CH₃CHCH₂/Ir(211) adsorption system / detailed balance with unit sticking on RPBE//rev-vdW-DF2 (remark: the same calculation in rev-vdW-DF2 missed its lab check on binding energies) / log10 of the desorption rate constant in s⁻¹ (200 °C): 6.1 / log10 of the desorption rate constant in s⁻¹ (300 °C): 8.1 / log10 of the desorption rate constant in s⁻¹ (400 °C): 9.4
TiI₃ on the mixed nitrogen/titanium-terminated TiN (100) surface / detailed balance with unit sticking on RPBE//rev-vdW-DF2 (remark: the same calculation in rev-vdW-DF2 missed its lab check on binding energies) / log10 of the desorption rate constant in s⁻¹ (200 °C): -0.6 / log10 of the desorption rate constant in s⁻¹ (300 °C): 2.6 / log10 of the desorption rate constant in s⁻¹ (400 °C): 4.9